Calculated properties

* Rh₄Mg₃Si in I4/mmm, #139: r²SCAN energy below which phonons contribute half of the electrical resistivity at 77 K 16 meV
* SnPtLa in P6̄2m, #189: r²SCAN energy below which phonons contribute half of the electrical resistivity at 77 K 9.0 meV
* CaCoIrSi2 in I-4m2: PBEsol+SOC energy below which phonons contribute half of the electrical resistivity at 77 K 16 meV
* Nb₅B₆ in Cmmm, #65: r²SCAN energy below which phonons contribute half of the electrical resistivity at 77 K 27 meV
* GaIr₄MgSc₂ in P4/mmm, #123: PBEsol+SOC energy below which phonons contribute half of the electrical resistivity at 77 K 13 meV
* Sc₂AsTe in R3̄m, #166: r²SCAN energy below which phonons contribute half of the electrical resistivity at 77 K 17 meV
* InSc₄S₂ in Cmcm, #63: r²SCAN energy below which phonons contribute half of the electrical resistivity at 77 K 12 meV
* Bi₆Rh₇La₄ in Im3̄m, #229: r²SCAN energy below which phonons contribute half of the electrical resistivity at 77 K 8.2 meV
* GaRh₄MgSc₂ in P4/mmm, #123: r²SCAN energy below which phonons contribute half of the electrical resistivity at 77 K 16 meV
* In₅IrLa in P4/mmm, #123: r²SCAN energy below which phonons contribute half of the electrical resistivity at 77 K 10 meV
* Zr₂CN in P4/mmm, #123: r²SCAN energy below which phonons contribute half of the electrical resistivity at 77 K 21 meV
* Y3Mg3Pt2Cu in P-62m: r²SCAN energy below which phonons contribute half of the electrical resistivity at 77 K 11 meV
* In₃Rh₂Hf₃ in P6̄2m, #189: PBEsol+SOC energy below which phonons contribute half of the electrical resistivity at 77 K 11 meV
* CrB-type AlHf: PBEsol+SOC energy below which phonons contribute half of the electrical resistivity at 77 K 11 meV
* BaGe6 in Cmcm: r²SCAN energy below which phonons contribute half of the electrical resistivity at 77 K 8.9 meV
* Sn₃Pt₂ in P6₃/mmc, #194: PBEsol+SOC energy below which phonons contribute half of the electrical resistivity at 77 K 7.8 meV